Computed values

* In2Co (Fddd, No. 70): vdW-DF2 (remark: doubtful: it includes the strain energy of another functional's geometry) enthalpy of formation 0.29 eV atom⁻¹
* PdGeSi (P4/nmm, No. 129): HSE06 hybrid DFT (remark: doubtful: it includes the strain energy of another functional's geometry) enthalpy of formation -0.17 eV atom⁻¹
* SbAl3N2P2 (P3m1, No. 156): DFT-LDA (remark: doubtful: it includes the strain energy of another functional's geometry) enthalpy of formation -0.54 eV atom⁻¹
* RbKNaP (P63mc): SevenNet-l3i5 (machine-learned potential) enthalpy of formation -0.27 eV atom⁻¹
* PbCaC2O6 (R-3, No. 148): TM enthalpy of formation -1.87 eV atom⁻¹
* SnTiZr2S8 (P-3m1, No. 164): HSE06 hybrid DFT (remark: doubtful: it includes the strain energy of another functional's geometry) enthalpy of formation -1.29 eV atom⁻¹
* Cu5NiIr4 (P3m1, No. 156): MACE-MPA-0 (machine-learned potential) enthalpy of formation 0.09 eV atom⁻¹
* CO2 (P42/mnm): TPSS enthalpy of formation 0.18 eV atom⁻¹
* In2CuAu2 (C2/m, No. 12): DFT (PBEsol) enthalpy of formation 0.02 eV atom⁻¹
* Ti2V2CN3 (Cmmm): DFT-LDA (remark: doubtful: it includes the strain energy of another functional's geometry) enthalpy of formation -1.74 eV atom⁻¹
* AlAgZr (P-62m, No. 189): DFT (PBEsol) enthalpy of formation -0.28 eV atom⁻¹
* BiIn2LaSe4 (P2/m, No. 10): AM05 (remark: doubtful: it includes the strain energy of another functional's geometry) enthalpy of formation -0.86 eV atom⁻¹
* B5P2AsSb2 (P1, No. 1), ordered, space group P1, 56% unlike pairs: MACE-MPA-0 (machine-learned potential) enthalpy of formation 0.09 eV atom⁻¹
* Mn2O3 (R-3): vdW-DF-C09 (remark: doubtful: it includes the strain energy of another functional's geometry) enthalpy of formation -1.87 eV atom⁻¹ [experiment: Mn2O3 (cubic, Ia-3): formation enthalpy -959 kJ/mol]
* Pt3PdFe4 (P4mm): r2SCAN meta-GGA enthalpy of formation -0.25 eV atom⁻¹
* Fe2Cu2TeO6 (C2/m, No. 12): HSE06 hybrid DFT enthalpy of formation -0.95 eV atom⁻¹
* In2Sr4C (I4_1/amd, No. 141): MS-PBEl (remark: doubtful: it includes the strain energy of another functional's geometry) enthalpy of formation -0.03 eV atom⁻¹
* Cr10W (C2/m, No. 12): DFT (PBEsol) enthalpy of formation 0.04 eV atom⁻¹
* Sn3NbSe8 (P-3m1, No. 164): HSE06 hybrid DFT (remark: doubtful: it includes the strain energy of another functional's geometry) enthalpy of formation -0.47 eV atom⁻¹
* CaAgAs (P63mc): HSE06 hybrid DFT (remark: doubtful: it includes the strain energy of another functional's geometry) enthalpy of formation -0.83 eV atom⁻¹
* ZnCu2GeSTe3 (Aem2, No. 39): DFT (PBEsol) enthalpy of formation -0.18 eV atom⁻¹
* ScSbS2 (C2/c, No. 15): r2SCAN meta-GGA enthalpy of formation -1.35 eV atom⁻¹
* ZnHgSSe (P6_3mc, No. 186): HSE06 hybrid DFT enthalpy of formation -0.55 eV atom⁻¹
* K2SnI6 (P4/mnc): PET-OMat-S (machine-learned potential) enthalpy of formation -0.98 eV atom⁻¹
* Ni2Co7 (P-31m, No. 162): MACE-MPA-0 (machine-learned potential) enthalpy of formation 0.01 eV atom⁻¹
* NiCo3Mn4 (P4/mmm, No. 123): PET-OMat-S (machine-learned potential) enthalpy of formation -0.06 eV atom⁻¹
* Al4CuCo3 (P4/mmm, No. 123): OFR2 (remark: doubtful: it includes the strain energy of another functional's geometry) enthalpy of formation -0.51 eV atom⁻¹
* RbYIn2Br6 (R3): DFT (PBEsol) enthalpy of formation -1.48 eV atom⁻¹
* PbV4C2As (P-6m2, No. 187): r2SCAN+rVV10 (remark: doubtful: it includes the strain energy of another functional's geometry) enthalpy of formation -0.46 eV atom⁻¹
* Sc2Rh4Pd2B (I4/mmm): DFT-LDA (remark: doubtful: it includes the strain energy of another functional's geometry) enthalpy of formation -0.79 eV atom⁻¹
* NiRuZrHf (P4mm, No. 99): DFT (PBEsol) enthalpy of formation -0.54 eV atom⁻¹
* Ag2SrGeS3Se (P2, No. 3): vdW-DF3-opt2 (remark: doubtful: it includes the strain energy of another functional's geometry) enthalpy of formation -0.80 eV atom⁻¹